Calculated properties

Calculations on Zr3C2 [P-3m1] (+1.5% biaxial strain in the (11-20) plane, other dimensions held) with PET-MAD-S 1.6 (machine-learned potential) yield a strain energy of 6.219 meV/atom and a direction-averaged in-plane stress σip (positive for tension) of 4.020 GPa.
With DFT-LDA, we obtain for CaCo2SiSb [I4mm] a N(E) within ~0.2 eV of EF of 0.650 states/eV per atom.
Calculations on triclinic intermetallic Ru4Al3In9 [P1] (biaxially strained by +2.4% in the (001) plane) with SevenNet-l3i5 (machine-learned potential) yield a lowest q = 0 optical phonon frequency ν_opt (minus sign if imaginary) of 32.65 1/cm.
With HSE, we obtain for orthorhombic intermetallic PdNiAuIn [Pmmm] (biaxially strained by -3% in the (001) plane) a calculated energy band gap of 0.00 eV.
Calculations on tetragonal MgAl2Se4 (magnesium aluminum selenide) [I-42m] with HSE yield a calculated energy band gap of 3.09 eV.
With GGA-PBEsol, we obtain for Al3CuNi2 [Imma] a B0 of 135 GPa.
Calculations on cubic intermetallic ErPtBi [F-43m] (+2% (001) biaxial strain, out-of-plane dimension fixed) with GGA-PBEsol yield an average vF of 0.712 10⁵ m/s, a spin polarisation near the Fermi level of -90.13 %, a largest single-site spin moment (m_max) of 2.615 Bohr magnetons and a direction-averaged in-plane stress σip (positive for tension) of 3.672 GPa.
With GGA-PBEsol, we obtain for rhombohedral Mg2Hg2STe3 [R3m] a crystallographic density Dx of 5.715 g/cc, an average nearest-neighbour interatomic distance of 2.672 angstrom, a cell parameter a of 4.479 angstrom, a c of 43.39 angstrom and an average distance from the Mg site to its 4 nearest neighbors of 2.722 angstrom.